crystal, space group, case, functional, remark, result
non-crystalline In–Ga–Zn oxide with [In]:[Ga]:[Zn] = 4:1:1, -, "O atom (bonded to 3 In and 1 Ga; 2.73 Å from the defect) at an O vacancy (charge +2; the missing O was bonded to 4 In; nearest metals In at 2.0 Å, In at 2.3 Å, In at 2.5 Å, In at 2.6 Å and In at 3.1 Å)", r2SCAN, "not checked against measurements; a learned potential made the glass; includes a lasting rearrangement of the glass; without the cell's charged background, about 0.2 eV higher per unit of positive charge; with the core hole its sign may differ", initial-state oxygen 1s core-electron binding energy minus its mean value in the film without defects 0.69 eV; defect-induced initial-state shift in the O 1s binding energy of the same atom 0.36 eV
the reaction AlH(CH3)2I* + Cu* → AlH(CH3)I* + Cu(CH3)* on Al/Cu-terminated θ-CuAl2(101), -, -, r2SCAN+rVV10//rev-vdW-DF2, "the same calculation in rev-vdW-DF2 missed its lab check; a bond is so stretched that an adsorbate may be little more than its pieces; the barrier may be far too high, as the path may not begin at the reactant's lowest pose; only an estimate, as no saddle converged; further bonds break past the saddle", transition-state energy relative to the separately adsorbed reactants 1.30 eV
monoclinic ZrO2, P21/c, "niobium–lanthanum complex (Nb_Zr–La_Zr), charge +1, spin 1/2, about C1 symmetry, nucleus: Zr with 7 O at 2.03 to 2.26 Å, 2.26 Å from the atom with the most spin", PBEsol on HSE06 geometries, "a lower, rearranged state exists", ⁹¹Zr quadrupole coupling constant C_Q -25.4 MHz; integrated spin magnetization in the atom's Voronoi volume -0.004 electrons
sapphire (Al2O3), -, "ruthenium substitutional on aluminum (Ru_Al), charge 0, spin 1/2, about C3 symmetry, nucleus: Al with 6 O at 1.85 to 1.97 Å, 2.81 Å from the atom with the most spin, mean of 3 alike", r2SCAN on HSE06 geometries, the isotropic part lacks core polarization, isotropic component of the aluminum-27 hyperfine interaction 5.41 MHz; ²⁷Al anisotropic hyperfine constant b (A∥ = a + 2b) 0.79 MHz
pseudomorphic Si0.5Ge0.5 on Si(001), -, Ge atom (bonded to 1 Si at 2.41 Å and 2 Ge at 2.46 to 2.53 Å; 2.0 Å from the defect's centre; 2.0 Å into the Si0.5Ge0.5 from the interface) at a Si vacancy (charge -1; spin moment 1 μB; 0.7 Å into the Si0.5Ge0.5 from the interface) in a stack, HSE06 ΔSCF, atoms' shifts narrowly missed their lab check; one small model of the interface; the mean of any spin-split line, defect-induced shift in the Ge 2p binding energy of the same atom -0.80 eV
3C-SiC, -, "silver substitutional on silicon (Ag_Si), 3C polytype, charge -1, spin 1, about C3v symmetry, nucleus: Ag with 4 C at 2.12 to 2.15 Å, part of the defect, 2.15 Å from the atom with the most spin", DD-PBE0 on HSE06 geometries, -, integrated spin magnetization in the atom's Voronoi volume 0.338 electrons
non-crystalline In–Ga–Zn oxide with [In]:[Ga]:[Zn] = 2:1:1, -, "O atom (bonded to 3 In and 1 Ga; 3.45 Å from the defect) at an O vacancy with one H 2.6 Å away (charge -1; as H on metal; the missing O was bonded to 2 In and 2 Zn; the metals nearest to the vacant site are Zn at 1.6 Å, In at 1.9 Å, In at 2.1 Å, Zn at 2.5 Å and Zn at 3.5 Å)", HSE06 on r2SCAN geometries, "such values missed their lab check; a learned potential made the glass; metals trap two of the electrons, and in HSE06 such forms are almost never as stable as charge +1", ¹⁷O quadrupole coupling constant (C_Q) -3.90 MHz
dissociation of adsorbed Si2H6 into 2 adsorbed SiH3 on Ru(0001) at a Cl precoverage of 5.9 nm⁻², -, in-plane cell area 1.02 nm², harmonic transition-state theory on RPBE//rev-vdW-DF2, "the barrier may be too low, as DFT didn't follow the whole path", "log10 of the backward rate constant in site⁻¹ s⁻¹ at 300 °C and unit coverages -0.6; common logarithm of the reaction probability per surface collision from the gas phase at 300 °C, layer blocking not included -0.1"
zinc-blende GaAs, -, "vacancy–sulfur complex (V_As–S_As), spin-polarized, total moment 0 μB at charge state +2 and 1 μB at charge state +1", HISS, "one charge is never the lowest (negative U); the pair isn't bound at some charges; one vibration describes it poorly; such barriers missed their lab check, and real ones can be far lower", "ΔE_b for e⁻ capture (Marcus), initial charge state +2 0.05 eV; height of the crossing point above the initial-state minimum in the configuration coordinate diagram, hole capture at q = +1 0.08 eV; ΔE_b for h⁺ capture (Marcus), initial charge state +1 0.02 eV"
non-crystalline In–Ga–Zn oxide with [In]:[Ga]:[Zn] = 1:2:1, -, "O atom (bonded to 2 Ga and 1 Zn; 2.91 Å from the defect) at interstitial H (charge -1; as H on metal; nearest metals Ga at 1.6 Å, Zn at 2.2 Å, Zn at 2.6 Å, Ga at 3.1 Å and Ga at 3.2 Å)", r2SCAN, "not checked against measurements; a learned potential made the glass; usually not the lowest form at this charge; includes a lasting rearrangement of the glass; without the cell's charged background, about 0.2 eV higher per unit of positive charge; with the core hole its sign may differ", initial-state oxygen 1s core-electron binding energy minus its mean value in the film without defects -0.42 eV; defect-induced initial-state shift in the O 1s binding energy of the same atom -0.05 eV
N on O's site near the interface of amorphous HfO2 on amorphous InGa3Zn2O8, -, "1.5 Å into the amorphous InGa3Zn2O8 from interface 1, at a site bonded to 2 Ga + 1 Hf, Fermi level at the VBM of amorphous InGa3Zn2O8, against N2 molecules and O2 molecules", HISS, one site in one model; includes a wider rearrangement of the stack; not converged with the cell's size; not checked against measurements, E_f (q = +1) 1.04 eV
the gas-phase ion-pair formation e⁻ + SbH2(SMe) → SbH2⁻ + SMe⁺ (rearranged) + e⁻, -, -, PBE0-D3(BJ)//ωB97X-D3(BJ), not checked against measurements, 0 K thermochemical limit for the reaction 9.06 eV
Al(acac)(CH3)2 adsorbed on Cu(111), -, acac: acetylacetonate, r2SCAN+rVV10//rev-vdW-DF2, the same calculation in rev-vdW-DF2 missed its lab check on binding energies, harmonic Gibbs free energy of adsorption at 10 Pa and 200 °C 0.34 eV; harmonic Gibbs free energy of adsorption at 10 Pa and 300 °C 0.60 eV; harmonic Gibbs free energy of adsorption at 10 Pa and 400 °C 0.85 eV
α-cristobalite SiO2(101) with 4.9 single silanols per nm², -, "etch step (*CH2)SiF(CH3)2 + HF(g) → *CH3 + SiF2(CH3)2(g) (HF breaking the last Si-C back bond), 1.63 nm² cell", r2SCAN+rVV10, -, zero-point vibrational energy (ZPVE) correction to the barrier height from the adsorbed state -0.10 eV; change in zero-point energy from the separated reactants to the transition state -0.01 eV; vibrational zero-point correction to ΔE_ads of the unreacted molecule 0.08 eV; zero-point correction ΔE_ZPE to the energy of reaction from isolated reactants to isolated products 0.07 eV
diamond cubic Si, Fd-3m, "Au on Si's site next to Ge on Si's site, charge 0, spin 3/2, about C3v symmetry, nucleus: Au with 3 Si at 2.42 Å and 1 Ge at 2.52 Å, part of the defect and with the most spin", HSE06, "transition-metal guests' couplings missed their lab check; the ground state is unsure; the orbital term is left out, and may be large", "¹⁹⁷Au hyperfine A-tensor eigenvalue closest to zero -41.7 MHz; ¹⁹⁷Au principal hyperfine coupling constant of intermediate magnitude -41.7 MHz; largest-magnitude principal value of the ¹⁹⁷Au hyperfine tensor -44.2 MHz; ¹⁹⁷Au isotropic hyperfine constant, core-polarization contribution -4.28 MHz"
the reaction Mo((CH3)3CNH)((CH3)3CN)N* → Mo((CH3)3CN)2N* + H* on Mo/N-terminated β-Mo2N(001), -, -, optB88-vdW//rev-vdW-DF2, this method puts whole depositions too far uphill; the program warned about an electronic state, "reaction energy E_rxn, non-interacting separate adsorbates 0.15 eV"
amorphous GeSe network, -, "reaction Ge-Se + HF → Ge-F + H-Se of one molecule with one Ge-Se bond, lowest among the bonds of this kind examined", r2SCAN+rVV10, "barely checked against measurements; a learned potential made the glass; probably about 0.2 eV too low, to judge by coupled cluster on molecules; the attacked bond doesn't fully break", relative TS energy ΔE_TS (w.r.t. the gas-phase reactant and guest-free glass) 0.19 eV
reaction Ir(MeCp)(cod)* → Ir(cod)* + (MeCp)* on Ir(211) precovered with 1.1 (MeCp) per nm², -, "1.82 nm² cell, cod: 1,5-cyclooctadiene", RPBE//rev-vdW-DF2, -, E_TS relative to the gas-phase reactant 0.10 eV
β-Si3N4(0001) with 6.0 × 10¹⁴ NH2/cm² and 6.0 × 10¹⁴ NH/cm², -, "etch step (*N)2(*NH)Si(SH) + HCl(g) → (*N)2(*NH)SiCl + H2S(g) (HCl replacing SH), simulation cell of 1.50 nm²", HSE06-D3(BJ)//r2SCAN+rVV10 with a CCSD(T) cluster correction, not checked against measurements, ΣE(isolated products) − ΣE(isolated reactants) -0.33 eV; energy of the adsorbed products relative to the separated reactants -0.63 eV; E_des of the gaseous product 0.30 eV
fluorinated (111) facet of bixbyite In2O3 carrying 3.4 F per square nanometre, -, "ligand transfer F* + AlCl(CH3)2 → CH3* + AlFCl(CH3), which hands CH3 to a top In atom (originally bonded to 3 O and 3 F), surface area of 1.78 nm² per cell", ωB97M-V//r2SCAN+rVV10, not checked against measurements; the reagent may bind far more strongly at the surface's O, energy of adsorption before the reaction step (negative if bound) -2.33 eV
GaN(10-10) (clean surface), -, "Ta atom (bonded to 5 Cl, and to 2 N of the surface) of intact adsorbed TaCl5, coverage = 1.01/nm2", r2SCAN ΔSCF on r2SCAN+rVV10 geometries, "not checked against measurements; partly dissociated, with a bond stretched by over 18%; less sure, as electrons probably drifted into a level that the hole pulls down; less sure for a transition metal in a compound", E_B(Ta 4f7/2) − E_B(Ta 4f7/2 of Ta bonded to 5 Cl in gas-phase TaCl5) -2.48 eV; final-state term of ΔBE(Ta 4f7/2) vs. gas-phase TaCl5 (reference Ta bonded to 5 Cl) -1.98 eV
In-Zn-O in the amorphous phase (In:Zn at. ratio 1:1), -, "In atom (bonded to 4 O; to 5 O without the defect; 2.65 Å from the defect) at an O vacancy (charge 0; the missing O was bonded to 3 In; nearest metals In at 2.0 Å, In at 2.3 Å, In at 2.6 Å, Zn at 3.2 Å and Zn at 3.3 Å)", HSE06 on r2SCAN geometries, "such values missed their lab check, which had only other elements; a learned potential made the glass; it may ionize in a larger cell", QCC C_Q for In-115 -125 MHz
amorphous Ga-Zn oxide (Ga:Zn = 2:1), -, "Ga atom (neighbours O at 1.87, 1.92, 1.96 and 2.08 Å; H at 1.61 Å; nearest metal Zn at 2.86 Å; 1.61 Å from the defect) at an O vacancy with one H 2.5 Å away (charge -1; as H on metal; the missing O was bonded to 2 Ga and 2 Zn; the metals nearest to the vacant site are Zn at 1.6 Å, Ga at 2.1 Å, Ga at 2.2 Å, Zn at 2.4 Å and Ga at 3.6 Å)", HSE06 on r2SCAN geometries, such values missed their lab check; a learned potential made the glass; metals trap two of the electrons, ⁷¹Ga NMR quadrupolar coupling parameter C_Q -21.9 MHz; asymmetry parameter of the nuclear quadrupole interaction 0.76
reaction cyclo[C(CHCH3)CHCHCHCH]* → cyclo[C(CHCH2)CHCHCHCH]* + H* on Ni/Si-terminated NiSi(010) (axes b < a < c), -, -, optB88-vdW//rev-vdW-DF2, not checked against measurements, "reaction energy E_rxn, non-interacting separate adsorbates 0.00 eV"